DFT results

compound & space group & case & method & remark & substitutional energy [eV] \\
\hline
tetragonal YAu$_{2}$Si$_{2}$ & I4/mmm, No. 139 & germanium dopant on a silicon site, on 1 of 10 sublattice sites & r2SCAN meta-GGA & - & 0.2 \\
tetragonal Hf$_{3}$Si$_{2}$ & P4/mbm, No. 127 & bismuth dopant on a silicon site, on 1 of 12 sublattice sites & r²SCAN+rVV10 & - & 2.4 \\
Sc5InN6 & P2/m & Mg substituting for Sc (site 3 of 3), 1 in 10 & PET-OMat-S (machine-learned potential) & - & 3.1 \\
triclinic In$_{4}$Al$_{3}$P$_{6}$Sb & P1, No. 1 & germanium dopant on a phosphorus site (site 1 of 6), on 1 of 12 sublattice sites & DFT (PBEsol) & - & 1.6 \\
tetragonal BaNiRuGe$_{2}$ & I$\bar{4}$m2, No. 119 & iron dopant on a ruthenium site, on 1 of 5 sublattice sites & HSE06 hybrid DFT & - & 2.2 \\
Cd2Zn5Te7 & P1 & Al substituting for Zn (site 2 of 5), 1 in 10 & DFT (PBEsol) & doubtful & 1.0 \\
monoclinic Sn$_{5}$Ge$_{8}$Si & Cm, No. 8 & indium dopant on a tin site (site 2 of 5), on 1 of 15 sublattice sites & vdW-DF3-opt2 & - & 0.3 \\
Ni5AuCu2In4 & P3m1 & Ag substituting for Cu (next to 3 Au, 5 In and 6 Ni), 1 in 6 & HSE06 hybrid DFT & doubtful: it includes the strain energy of another functional's geometry & 0.3 \\
Mg3Cd3Se5Te & P3m1 & P substituting for Se (site 5 of 5), 1 in 20 & r²SCAN+D4 & - & 3.0 \\
tetragonal ordered Sn$_{0.1}$Si$_{0.9}$ & I$\bar{4}$, No. 82 & gallium dopant on a tin site, on 1 of 4 sublattice sites & MACE-MPA-0 (machine-learned potential) & - & -0.1 \\
monoclinic Ag$_{4}$Al$_{5}$ & C2/m, No. 12 & palladium dopant on a silver site (next to 5 Ag and 7 Al), on 1 of 12 sublattice sites & DFT-LDA & doubtful: it includes the strain energy of another functional's geometry & -1.6 \\
TaW3S7Te & P1 & Br substituting for S (site 3 of 7), 1 in 14 & rVV10 & - & 0.2 \\
gamma-Ba$_{4}$Ta$_{2}$O$_{9}$ & P6$_{3}$/m, No. 176 & lead dopant on a tantalum site, on 1 of 4 sublattice sites & DFT-LDA & doubtful: it includes the strain energy of another functional's geometry & 9.9 \\
A15 Nb$_{3}$Ir & - & magnesium dopant on an iridium site, on 1 of 8 sublattice sites & HSE06 hybrid DFT & - & 3.6 \\
hexagonal Ti$_{5}$Ge$_{3}$ & P6$_{3}$/mcm, No. 193 & platinum dopant on a titanium site (8-fold site), on 1 of 20 sublattice sites & r2SCAN meta-GGA & - & 1.0 \\
Sc2S3 & R-3 & Zr substituting for Sc (site 1 of 3), 1 in 12 & HSE06 hybrid DFT & - & 1.3 \\
tetragonal Y$_{2}$PdGa & P4/mmm, No. 123 & germanium dopant on a gallium site, on 1 of 8 sublattice sites & r²SCAN+SOC & doubtful: it includes the strain energy of another functional's geometry & -0.3 \\
monoclinic Na$_{2}$TlInS$_{4}$ & P2/m, No. 10 & arsenic dopant on a sulfur site (next to 2 In, 3 Na and 1 Tl), on 1 of 16 sublattice sites & HSE06 hybrid DFT & - & 2.6 \\
tetragonal YHfZn$_{2}$ & P4/mmm, No. 123 & lithium dopant on a zinc site, on 1 of 16 sublattice sites & GAM & doubtful: it includes the strain energy of another functional's geometry & 1.1 \\
tetragonal Co$_{4}$GaSe$_{8}$ & I$\bar{4}$m2, No. 119 & tellurium dopant on a selenium site (4-fold site), on 1 of 16 sublattice sites & DFT (PBEsol) & - & 0.5 \\
cubic Mn$_{2}$RhGa & F$\bar{4}$3m, No. 216 & tin dopant on a gallium site, on 1 of 8 sublattice sites & PET-OMat-S (machine-learned potential) & not the ground state & 0.7 \\
lisiguangite (CuPtBiS$_{3}$) & - & chlorine dopant on a sulfur site (next to 1 Cu and 2 Pt), on 1 of 24 sublattice sites & MACE-MPA-0+D3(BJ) (machine-learned potential) & - & 0.2 \\
hexagonal YTlSSe & P6$_{3}$mc, No. 186 & phosphorus dopant on a selenium site, on 1 of 8 sublattice sites & SevenNet-l3i5 (machine-learned potential) & - & 1.9 \\
VRu2Si & P4/mmm & Cr substituting for V, 1 in 8 & r²SCAN+rVV10 & - & 0.3 \\
Ba3V2O8 & R-3m & Ti substituting for V, 1 in 4 & HSE06 hybrid DFT & doubtful: it includes the strain energy of another functional's geometry & 2.4 \\
trigonal ThSnI$_{6}$ & P$\bar{3}$1c, No. 163 & yttrium dopant on a thorium site, on 1 of 4 sublattice sites & DFT (PBEsol) & - & 0.7 \\
Zr2Si & I4/mcm & Al substituting for Zr, 1 in 16 & optB88-vdW & doubtful: it includes the strain energy of another functional's geometry & 1.3 \\
orthorhombic SrLa$_{3}$Ti$_{4}$O$_{12}$ & Pmm2, No. 25 & chlorine dopant on an oxygen site (site 2 of 6), on 1 of 24 sublattice sites & SevenNet-l3i5 (machine-learned potential) & - & 4.4 \\
tetragonal ordered Mg$_{0.25}$Cd$_{0.5}$Hg$_{0.25}$S & I$\bar{4}$2m, No. 121 & phosphorus dopant on a sulfur site, on 1 of 16 sublattice sites & PET-OMat-S (machine-learned potential) & - & 2.0 \\
NbS$_{2}$ & - & vanadium dopant on a niobium site in a sheet, on 1 of 12 sublattice sites & DFT-LDA & doubtful: it includes the strain energy of another functional's geometry & 0.5 \\
hexagonal V$_{2}$NAs & P6$_{3}$/mmc, No. 194 & niobium dopant on a vanadium site, on 1 of 16 sublattice sites & SG4 & - & 0.2 \\
rhombohedral La$_{3}$CoBi & R$\bar{3}$m, No. 166 & ruthenium dopant on a cobalt site, on 1 of 7 sublattice sites & DFT (PBEsol) & - & 0.0 \\